Calculated properties

According to GGA-PBEsol, O substituting for F (next to 1 Ba, 2 F and 2 Sr) in monoclinic BaSrF2I2 (P2_1/m) (1/8 substitution) has a total magnetic moment per cell of 0.999 μB and a largest on-site spin moment of 0.513 μB.
According to GGA-PBE, Cl substituting for O in layered LiCoO2 (1/14 substitution) has a total magnetic moment per cell of 1 μB and a largest on-site spin moment of 0.276 μB.
According to r²SCAN+rVV10, Bi substituting for Se in hexagonal YSeH (P-6m2) (1/8 substitution) has a total magnetic moment per cell of 0.926 μB and a largest on-site spin moment of 0.303 μB.
According to SCAN, the neutral Sb vacancy (next to 3 Al and 1 Ga) in trigonal GaAl2Sb3 (P3m1) (supercell of 24 atoms) (remark: doubtful: the moment doesn't fit the electron count, so bands are partly filled on this k-mesh) has a total magnetic moment per cell of 0.876 μB and a largest on-site spin moment of 0.057 μB.
At the PBEsol+D3 level, Ga substituting for Ge (site 2 of 3) in monoclinic SnGe3Si2N8 (Pm) (1/6 substitution) (remark: doubtful: the moment doesn't fit the electron count, so bands are partly filled on this k-mesh) shows a total magnetic moment per cell of 0.579 μB and a largest on-site spin moment of 0.070 μB.
According to r²SCAN+D3(BJ), the neutral S vacancy in trigonal HfZrS2Se2 (P-3m1) (supercell of 24 atoms) (remark: doubtful: the moment doesn't fit the electron count, so bands are partly filled on this k-mesh) has a total magnetic moment per cell of 1.875 μB and a largest on-site spin moment of 0.271 μB.
According to PBE+D3(BJ), Mn substituting for Li in tetragonal LiOH (P4/nmm) (biaxial ε∥ = -1% on (001), doping level 1/8) has a total magnetic moment per cell of 4.031 μB and a largest on-site spin moment of 3.733 μB.
According to rev-vdW-DF2, Br substituting for Se in monoclinic SiSe2 (C2/c) (1/24 substitution) (remark: doubtful: the moment doesn't fit the electron count, so bands are partly filled on this k-mesh) has a total magnetic moment per cell of 0.554 μB and a largest on-site spin moment of 0.067 μB.